Calculated properties

DFT-PBEsol gives CaCePd2As2 (space group Pmma) a density of 7.398 g cm⁻³ and a mean nearest-neighbour (NN) spacing of 2.683 Å. HSE12s predicts that NdRh2Cd (space group Pmma, #51) has a density of states within about 0.2 eV of the Fermi energy of 0.507 states/eV per atom. DFT-HSE06 gives CoNi3Al4 (space group P4/mmm) a calculated band-gap energy of 0.00 eV. DFT (LDA) predicts that carbon diselenide (CSe2) (space group P42/mnm, #136) (at 0.5 GPa) has an atomic volume of 24.7 Å³ per atom. SG4 predicts that InGaPSb (space group P2221, #17) (+3% biaxial strain in the (001) plane) has an atomic volume of 27.4 Å³ per atom. vdW-DF-cx gives manganese metagermanate (MnGeO3) (space group Cmcm, #63) (remark: not the ground state; doubtful: it includes the strain energy of another functional's geometry) a formation energy per atom of -1.62 eV atom⁻¹. DFT-PBEsol predicts that CaBiS2Br (space group C2/m) has an atomic volume of 26.5 Å³ per atom. PBEsol+SOC predicts that CrFe5Al2 (space group I4/mmm, #139) has a density of states within about 0.2 eV of the Fermi energy of 0.898 states/eV per atom, a maximum local spin moment of 2.243 Bohr magnetons and a maximum on-site orbital magnetic moment (absolute value) of 0.041 Bohr magnetons. PBEsol+DMFT predicts that LaCrCl2F4 (space group I4/mmm) has a calculated band-gap energy of 3.18 eV. TM predicts that Y2BiTe (space group Imma) (remark: doubtful: it includes the strain energy of another functional's geometry) has a formation energy per atom of -1.20 eV atom⁻¹. RS-DDH predicts that C24H16F4I2N2 (space group P-1) has a calculated minimum direct band gap of 5.338 eV. MACE-MPA-0 (machine-learned potential) predicts that CuSnCl3 (space group Pm) has a B0 of 9 GPa. PBEsol+SOC predicts that LaCuGe (space group P-6m2, #187) (remark: without LO-TO splitting) has a highest optical phonon frequency at Γ of 223 1/cm. MACE-MPA-0 (machine-learned potential) predicts that BeCuGaSe3 (space group Cc, #9) has an atomic volume of 20.8 Å³ per atom. TASK predicts that BaCuSeF (space group P4/nmm, #129) (remark: doubtful) has a hole conductivity effective mass (directional harmonic mean) of 1.033 m_0. HSE06+D3(BJ) gives BiNb2Te3 (space group P-3m1) a density of states within about 0.4 eV of the Fermi energy of 0.636 states/eV per atom. EAM (force field) predicts that Pt5Ag3 (space group Amm2, #38) has a GH of 55.64 GPa, an E_Hill of 152.9 GPa, a Hill-averaged Poisson ratio of 0.374, a longitudinal wave velocity of the polycrystalline aggregate of 3.953 km s⁻¹, a transverse wave speed cT in a polycrystalline solid of 1.772 km s⁻¹ and a Debye temperature ΘD from the average sound velocity of 240.2 K. PET-OMat-S (machine-learned potential) predicts that Pt2NiSi3 (space group R3m, #160) has a lowest ω_opt(Γ) (< 0 if imaginary) of 54.88 1/cm. r²SCAN-L gives Si7C6Ge (space group R3m, #160) (at 3 GPa) (remark: doubtful: the average over energy may be far from the value at the Fermi level itself, and can even change the other way) a density of states within about 0.4 eV of the Fermi energy of 0.117 states/eV per atom. DFT-r2SCAN predicts that PdTlSe (space group C2/m) has an atomic volume of 25.2 Å³ per atom. HISS predicts that FeIn2SnO6 (space group R-3, #148) (no spin) (remark: doubtful) has a calculated band-gap energy of 1.16 eV. DFT-PBEsol predicts that tetragonal Nb5Ge3 (-0.5% biaxial strain in the (100) plane) has an atomic volume of 16.3 Å³ per atom. r²SCAN+rVV10 gives La4HF3Cl8 (space group Imm2, #44) (at 1 GPa) a calculated band-gap energy of 4.42 eV. DFT-r2SCAN predicts that Y8C2BiPb3 (space group Amm2, #38) (+0.8% biaxial strain in the (001) plane) has a largest Bi–ligand distance in the first coordination shell of 3.446 Å and an ε⊥ (normal to the (001) plane) of -0.309 %.